ωB97X-D3(BJ) gives the transition state of the gas-phase reaction HfCpCl3 + Si(OCH3)(OSiH3)3 → Hf(OSi(OSiH3)3)Cl3 + cyclo[CH(CH3)CHCHCHCH] (singlet path; second reactant: a molecular model of a methoxy group; surface modeled: silica) (remark: another of the model's groups binds in the highest saddle, which may lie too low) a length of the forming C–C bond of 2.37 Å and a C-C Mayer bond order (forming bond) of 0.30.